Task: estimate the r²SCAN result for Sr2Pt3Sn [R-3m].
Answer: ħω_p 5.07 eV, rms Fermi velocity ⟨v_F²⟩^(1/2) 6.44 ×10⁵ m/s, product of resistivity and mean free path 13.3 ×10⁻¹⁶ Ω m², minimum plasma frequency 4.10 eV, maximum plasma energy ħω_p 6.59 eV and ρλ product along the best axis 8.55 ×10⁻¹⁶ Ω m²

Q: What does r²SCAN give for Ca3Ir2Si4 [C2/m]?
A: The ħω_p is 3.12 eV, the rms Fermi velocity ⟨v_F²⟩^(1/2) is 4.04 ×10⁵ m/s, the product of resistivity and mean free path is 21.7 ×10⁻¹⁶ Ω m², the minimum plasma frequency is 2.17 eV, the maximum plasma energy ħω_p is 3.78 eV and the ρλ product along the best axis is 15.5 ×10⁻¹⁶ Ω m².